First-principles data

Pb2ZrTiO6 (R3m), Au on Pb's site, on the 3a site with 9 O neighbours at a mean 2.77 Å
functional: DFT (r2SCAN)
remark: this charge state isn't settled
Au–O nearest-neighbour bond length for charge +3: 2.00 Å
displacement of Au from the lattice site in charge state +3: 1.61 Å
Au–O nearest-neighbour bond length for charge +1: 2.00 Å
displacement of Au from the lattice site in charge state +1: 1.43 Å
Au–O nearest-neighbour bond length for charge -1: 2.06 Å
displacement of Au from the lattice site in charge state -1: 1.21 Å

rhombohedral barium titanium oxide (#160), Au at the Ba position
functional: DD-RSH-CAM
Au–O nearest-neighbour bond length for charge -1: 2.62 Å
displacement of Au from the lattice site in charge state -1: 0.28 Å